DFT results

- Hf4NbC4 (I4/m): r2SCAN+rVV10 electronic density of states near the Fermi level (within about 0.4 eV) 0.375 states/eV per atom